First-principles data

Calculations on LuCu2Si2 (I4/mmm) (r2SCAN structure) with HSE06 + Boltzmann transport with a constant relaxation time (remark: the same calculation in r2SCAN missed its lab check on Hall coefficients for a constant mean free path) yield an ordinary Hall effect (OHE) coefficient in a weak a-axis magnetic field at 295 K (negative for electrons) of 1.22 ×10⁻¹⁰ m³/C, a R_H (ordinary, B → 0, B ∥ c, T = 295 K, negative if electron-like) of 0.082 ×10⁻¹⁰ m³/C and an ordinary R_H at 295 K (low-field limit, directional average, negative if electron-like) of 0.839 ×10⁻¹⁰ m³/C.

With PBEsol + Boltzmann transport with a constant mean free path, we obtain for L10 TiGa (P4/mmm) (r2SCAN structure) (remark: the same calculation in r2SCAN missed its lab check) an ordinary Hall effect (OHE) coefficient in a weak a-axis magnetic field at 295 K (negative for electrons) of -0.009 ×10⁻¹⁰ m³/C, a R_H (ordinary, B → 0, B ∥ c, T = 295 K, negative if electron-like) of -0.281 ×10⁻¹⁰ m³/C and an ordinary R_H at 295 K (low-field limit, directional average, negative if electron-like) of -0.100 ×10⁻¹⁰ m³/C.

With r2SCAN with spin–orbit coupling + Boltzmann transport with a constant mean free path, we obtain for BaIrIn₄ (#51) (r²SCAN geometry, b < c < a setting) (remark: the same calculation in r2SCAN missed its lab check) an ordinary Hall effect (OHE) coefficient in a weak a-axis magnetic field at 295 K (negative for electrons) of 8.33 ×10⁻¹⁰ m³/C, a low-field Hall coefficient R_0 for H ∥ b at T = 295 K of 17.9 ×10⁻¹⁰ m³/C, a R_H (ordinary, B → 0, B ∥ c, T = 295 K, negative if electron-like) of 8.22 ×10⁻¹⁰ m³/C and an ordinary R_H at 295 K (low-field limit, directional average, negative if electron-like) of 11.5 ×10⁻¹⁰ m³/C.

Calculations on NbSiAs (#129) (geometry optimized at the r²SCAN level) with PBEsol + Boltzmann transport with a constant mean free path (remark: the same calculation in r2SCAN missed its lab check; the mean Hall coefficient's sign depends on the scattering that is assumed) yield an ordinary Hall effect (OHE) coefficient in a weak a-axis magnetic field at 295 K (negative for electrons) of -2.71 ×10⁻¹⁰ m³/C, a R_H (ordinary, B → 0, B ∥ c, T = 295 K, negative if electron-like) of 21.5 ×10⁻¹⁰ m³/C and an ordinary R_H at 295 K (low-field limit, directional average, negative if electron-like) of 5.35 ×10⁻¹⁰ m³/C.